reaction of HCl with GeF3–OSiH3 (model compound for oxidized SiGe) that cleaves the Ge–O linkage in aqueous solution, 3 further explicit waters, etchant at 1 mol/L, its parts already together, associative path by ωB97M-V/SMD//B3LYP-D4 (remark: this method missed its lab check) → Gibbs energy of the fifth transition state relative to the separated reactants (Ge-O breaks, 25 °C) -4.4 kJ/mol, Gibbs energy of the product complex relative to the separated reactants (25 °C) -36.6 kJ/mol